Simulation summary

[r2SCAN+rVV10] a free-standing (110) film of 6 cation layers cut from tetragonal (P42/nmc) Hf0.5Zr0.5O2, indexed on a 3.6 × 3.6 × 5.2 Å cell, Hf and Zr in alternate planes, with 4 H2O taken up on each face per 26 Å² cell (remark: not checked against measurements): energy with respect to the bulk monoclinic (P21/c) phase and isolated H2O at 0 K = -225.4 meV per cation, parent-crystal ΔE vs. bulk monoclinic (P21/c) = 94.9 meV per cation
[r2SCAN+rVV10] a free-standing (110) film of 4 cation layers cut from non-polar orthorhombic (Pbcn) HfO2, indexed on a 4.9 × 5.7 × 5.2 Å cell, with 2 H2O taken up on each face per 39 Å² cell (remark: not checked against measurements): energy with respect to the bulk monoclinic (P21/c) phase and isolated H2O at 0 K = 143.3 meV per cation, parent-crystal ΔE vs. bulk monoclinic (P21/c) = 120.4 meV per cation
[PBEsol on r2SCAN+rVV10 geometries] free-standing (011) slab of monoclinic (P21/c) ZrO2 with 8 cation layers, 38 Å² surface cell, 5 H2O added to each of the top and bottom faces (remark: not checked against measurements): energy with respect to the bulk monoclinic (P21/c) phase and isolated H2O at 0 K = -264.0 meV per cation